First-principles data

Crystal & Space group & Functional & Lowest optical phonon at the zone centre (negative if imaginary) [cm⁻¹] \\
\hline
Sn$_{2}$PbC$_{3}$ & P3m1 & PBEsol & 66.34 \\
Dion–Jacobson layered perovskite Nb$_{3}$Ca$_{2}$CsO$_{10}$ & P4/mmm & PBE & -132.6 \\